DFT results

Crystal, Space group, Case, Functional, Remark, Result
europium ruthenium gallium arsenide (EuRu2GaAs), I4mm, +1.5% biaxial strain in the (001) plane, DFT (PBE), -, computed electronic band gap 0.00 eV
GdPtBi, P42/mmc, -, SevenNet-0 (machine-learned potential), -, incompressibility 91 GPa
indium gallium antimonide (InGa2Sb3), P3m1, -, PET-OMAD-S (machine-learned potential), -, cell volume per atom 30.5 Å³/atom
Ti12In2GaSn, P-6m2, -, MACE-MPA-0 (machine-learned potential), -, ΔHf -0.22 eV/atom
indium aluminum antimonide (InAlSb2), R3m, -1% uniaxial strain along [0001], HSE06@PBE, -, "computed direct gap Eg,dir 0.845 eV"
hafnium tantalum niobium nitride (Hf2TaNbN4), Pmm2, -, rVV10, -, computed electronic band gap 0.00 eV
Cu-Co-Al compound CuCoAl2, Fm-3m, -, r2SCAN meta-GGA, -, DOS near EF (about ±0.2 eV) 0.512 states/eV per atom; avg. Fermi velocity vF 5.526 10⁵ m/s
NbW2C2N, P3m1, +3% biaxial strain in the (0001) plane, DFT-LDA, -, cell parameter a 2.989 angstrom; length of lattice vector c 8.408 angstrom; volumetric mass density 12.73 g/cc; average nearest-neighbour interatomic distance 2.204 angstrom; minimum first-shell distance around N 2.194 angstrom; maximum first-shell N–neighbour separation r_max 2.269 angstrom
Ti2SSe3, -, "sheet, +0.75% uniaxial strain in its plane, at right angles to a shortest lattice vector", r2SCAN meta-GGA, -, computed electronic band gap 0.00 eV
Hf-Zr compound HfZr, P-6m2, -, DFT-LDA, -, lowest optical phonon frequency at Γ (imaginary shown as negative) 73.37 1/cm
barium tin titanium oxide (BaSnTi2O6), Pmm2, -, DFT (PBEsol), -, ΔHf -2.79 eV/atom
CdHgSe2, P3m1, "+1.5% uniaxial strain along [1-100], other dimensions held", Stillinger-Weber (force field), without LO-TO splitting, maximum zone-center phonon frequency (no LO-TO splitting) 246 1/cm
K2N2O3S3, Pm, -, DFT (PBEsol), -, cell volume per atom 20.3 Å³/atom
Pt-Cu-Al compound PtCu2Al, C2/m, "+2% uniaxial strain along [100], other dimensions held", DFT (PBE), -, average nearest-neighbour interatomic distance 2.600 angstrom; minimum first-shell distance around Al 2.602 angstrom; maximum first-shell Al–neighbour separation r_max 2.887 angstrom
lanthanum ruthenium bismuth oxide (LaRu2BiO6), R32, -, DFT (PBEsol), -, ΔHf -1.63 eV/atom
tantalum niobium nitride (TaNbN2), P3m1, -, DFT-LDA, -, cell volume per atom 12.6 Å³/atom
WSSe, -, "two-dimensional (2D) nanosheet, on the lattice of PtSSe", DFT (PBEsol), doubtful, DOS near EF (about ±0.2 eV) 0.440 states/eV per atom
GaAlAsSb, R3m, at 1 GPa, RPBE, -, cell volume per atom 26.9 Å³/atom
indium yttrium aluminum nitride (In2YAlN4), P3m1, "+2.25% biaxial strain in the (0001) plane, other dimensions held", PET-OMAD-S (machine-learned potential), -, strain energy 13.37 meV/atom; mean biaxial stress (tension positive) 6.230 GPa
PbZn3Se2Te2, Pm, -, DFT-LDA, -, effective mass of electrons 0.30 m_e
niobium nitride (NbN), I41md, -, PET-OMAD-S (machine-learned potential), -, lowest optical phonon frequency at Γ (imaginary shown as negative) 187.3 1/cm
Hf2ZrCN2, P-3m1, +3% uniaxial strain along [0001], PET-OMat-S (machine-learned potential), -, strain energy 10.87 meV/atom; longitudinal stress in uniaxial tension (+) or compression (−) 9.785 GPa
tantalum chromium nitride (TaCrN2), P4/mmm, -, HSE06 hybrid DFT, -, magnetization M 0.61 μ_B/atom
PdPt3Si4, Amm2, -, DFT (PBEsol), -, computed electronic band gap 0.00 eV